r²SCAN+DMFT at 600 K with a fixed double counting, paramagnetic, with an assumed rate for phonons run on L12 FeNi₃ (space group Pm-3m), double counting: fixed, bands: r2scan, kelvin: 600 finished: electrical resistivity at 600 K from dynamical mean-field theory = 95 micro-ohm cm
r2SCAN run on Na₄SnO₄ (sodium orthostannate) (space group P-1), (01-1) face finished: surface energy per unit area = 0.6 J m⁻²
r²SCAN+rVV10 run on CaMg(O₂)₂ (space group P2₁/c) finished: net magnetic moment μ = 0.0 μ_B/atom
r²SCAN+U run on MnNbO₄ (space group P-1) finished: heat of formation = -2.6 eV atom⁻¹
r2SCAN run on TaCo₄Ga₃ (space group R-3m) finished: bulk modulus K = 190 GPa
r2SCAN run on Pd₄Pt₁₆As₅Se₁₁ (space group P1) finished: shear elastic modulus = 45 GPa, Young's modulus (Y) = 122 GPa
r2SCAN run on CaYSi₄ (space group I-4m2) finished: heat of formation = -0.5 eV atom⁻¹
derived from HSE06 and from r²SCAN's bands fitted to HSE06's (with spin-orbit coupling) run on MgCdSn₂O₆ (space group R3), temperature: 300, bands: hse06, carriers: electrons, doping: 19 finished: calculated fundamental gap including spin–orbit effects = 3.54 eV
r2SCAN run on NdCoSb₂ (space group P4/nmm) finished: crystal density = 7.82 g/cm³, E_compound − E_competing phases = 87 meV per atom, total density of states (TDOS) at EF = 0.38 per eV per atom
r2SCAN run on MgBeSi₂N₄ (space group Pmn2₁) finished: shear elastic modulus = 133 GPa, Young's modulus (Y) = 327 GPa
r2SCAN run on Gd₅Ru₂O₁₂ (space group C2/m) finished: net magnetic moment μ = 0.0 μ_B/atom
r2SCAN run on Tl2HgCdO4 (space group P4/mmm) finished: bulk modulus K = 117 GPa
HSE06 run on La₂BiTh₂SbO₂NH (space group Pmm2) finished: calculated VBM–CBM gap = 0.1 eV
r²SCAN+rVV10 run on KNdTi2O6 (space group Fm-3m), (110) surface (remark: may be polar) finished: surface energy per unit area = 3.6 J m⁻²
TASK run on GaAlGeSiAs₂ (space group P3m1) finished: calculated TASK band gap indirectness (E_dir − Eg) = 0.20 eV
AMSET without the carriers' screening of phonons (r²SCAN's bands fitted to HSE06's, with spin-orbit coupling) run on ZrSn₂Se₄ (space group Pbam) finished: polar optical phonon (POP) fraction of intrinsic hole scattering at 600 K = 95 %, AMSET p-type PF_best/PF_worst at 600 K and the optimal doping for the best axis = 7.7, maximum p-type power factor along the best axis at 600 K from AMSET = 13.5 μW/(cm K²), σ (p = 10¹⁹ cm⁻³, 600 K, AMSET) = 15 S/cm, hole mobility at p = 10¹⁹ cm⁻³ and 600 K (AMSET) = 10 cm2/V·s
r²SCAN+rVV10 run on GeTe (germanium telluride) (space group R-3m), (0001) face finished: valence band maximum below the vacuum level = 4.2 eV
PBEsol with the coupling to phonons run on CaAl₃ (space group R-3m) finished: electronic heat capacity coefficient γel = 6.43 mJ/(mol K²)
r²SCANh run on Zn₅Si₃P₆Te₂ (space group I-43m) finished: static dielectric constant = 11
PBEsol run on epsilon1-Cu3Ge (space group Pmmn) finished: shear elastic modulus = 52 GPa, Young's modulus (Y) = 140 GPa
Boltzmann equation in r²SCAN run on GeO (space group P212121) finished: r2SCAN BTE coherent share of κ_lat at 300 K = 9.02 %, ratio of largest to smallest principal lattice thermal conductivity at 300 K from the phonon Boltzmann equation at the r²SCAN level = 1.06, smallest principal value of the lattice thermal conductivity tensor at 300 K from the Boltzmann transport equation with r²SCAN = 2.58 W/mK, mean fractional phonon linewidth at T = 300 K from r²SCAN Boltzmann transport calculations = 2.81 %, average κL (r2SCAN, 300 K) = 2.64 W/mK
HSE06 run on LiBe₂AlGe₄S₈Cl₈ (space group Cc) finished: calculated minimum direct band gap = 3.73 eV
r2SCAN run on Mn₂FeC (space group P2₁/c), (100) face finished: work function φ = 3.6 eV
HSE06 run on Cu₃Cd₆In₃Sn₂S₁₄ (space group P1) finished: calculated minimum direct band gap = 1.64 eV